Simulation summary

A recoiling C atom in SiC (space group P63mc) (4H polytype, on one of the polytype's inequivalent sites, bonded to 4 Si, 192-atom cell at 0 K, kicked about 3° off the line of one of its bonds, towards that neighbour, 3° from pointing at a bonded neighbour, 68° from the c axis, on a line that passes 0.1 Å from the Si atom 1.9 Å ahead, one trajectory after a recoil of 42.8 eV) was studied in DFT (r2SCAN) (remark: not checked against measurements), where its excess potential energy ΔE_pot over the pristine lattice at the trajectory's highest-energy snapshot equals 34.37 eV. the gas-phase reaction AlMe2(nPr) → AlHMe2 + propene was studied in PBE0-D3(BJ) (remark: not checked against measurements), where its heat of reaction at 298 K (ΔH, negative if exothermic) equals 122.1 kJ/mol and its ΔS_rxn at 298 K and 1 bar equals 156 J/(mol K). Within DD-RSH-CAM, the point defect O_Se in wurtzite CdSe (space group P6₃mc) is found to have a nearest-neighbour O–Cd distance, charge state 0 of 2.25 Å and a magnitude of the O displacement from its lattice site for defect charge 0 of 0.01 Å. the reaction CH4* → CH3* + H* on Al-terminated RuAl(100) precovered with 7.4 CH3 per nm² (in-plane cell area 1.07 nm²) was studied in RPBE//rev-vdW-DF2 (remark: not checked against measurements; the layer rearranges into a higher form than its reference, and a lower one may exist), where its reaction energy with each species adsorbed separately equals 1.45 eV.